Calculations on a (010)-oriented surface of alpha-lead fluoride (space group Pnma, #62) (7.7 Å thick) with PBEsol yield a CBM depth below vacuum of 2.29 eV. With PBEsol, we obtain for a Ti_Ta center in As2NbTa (space group Imm2, #44) (biaxial ε∥ = +0.5% on (001) ≡ {001}_tet, 20% Ti) a calculated highest occupied to lowest unoccupied eigenvalue gap of 0.000 eV. With PBEsol, we obtain for the (001) surface of C54 TiSi2 (space group Fddd) (6.4 Å film) a N(E) within ~0.2 eV of EF of 0.872 states/eV per atom. Experiment gives AlP (zinc blende, F-43m) a formation enthalpy of -167 kJ/mol (298 K). Calculations on wurtzite AlP (space group P63mc) with PBEsol yield a ΔEf of -0.58 eV/atom.